Simulation summary

RbUTaO₆ (Imma, orthorhombic) by DFT (r2SCAN) → me*[010] 9.2 mₑ
Bi3BS6 (Cmc21) by DFT (r2SCAN) → electron m* (∥ a) 0.26 mₑ, me*[010] 0.41 mₑ, c-axis electron effective mass 0.57 mₑ